{"compound": "InGaAlP3", "space_group": "P3m1", "method": "RPBE", "orientationally averaged effective hole mass (harmonic average) [m0]": 0.241}
{"compound": "Sc2O3", "space_group": "R3m", "system": "+2.4% uniaxial strain along [11-20], other dimensions held", "method": "r²SCAN", "orientationally averaged effective hole mass (harmonic average) [m0]": 1.010}